Computed values

ordered Mg0.5Zn0.5O (space group P4/mmm), under uniaxial strain of -2.4% in the [110] direction by DFT-PBE (remark: without LO-TO splitting) -> highest zone-center phonon frequency 472 cm-1
Co3Ir (space group P-6m2), biaxially strained by -2% in the (0001) plane by revTPSS -> density of states within about 0.2 eV of the Fermi level 1.053 states/eV per atom, mean Fermi velocity 3.036 10⁵ m/s, spin polarisation near the Fermi level -18.90 %, largest spin moment on one atom 1.694 μB
LaScO3 (space group P3m1) by MACE-MPA-0 (machine-learned potential) -> formation energy -3.5 eV/atom
Cd2S3Te3Zn4 (space group Cm), biaxially strained by +1% in the (001) plane by DFT-PBE -> mean electron effective mass 0.09 m_e
In2GaAs2Sb (space group Imm2) by DFT-PBE -> longest distance from As to its first shell of neighbours 2.687 Å
AgIn2KS4 (space group I-4), using the KAgIn2Se4 cell parameters by DFT-PBE -> mean distance to the nearest neighbour 2.678 Å, mean distance from the S site to its 3 nearest neighbours 2.667 Å
BGaN3Y (space group P3m1) by DFT-PBE -> volume 12 Å³/atom
Hf2ZrGeSe8 (space group R3m) by DFT-PBE -> formation energy -0.8 eV/atom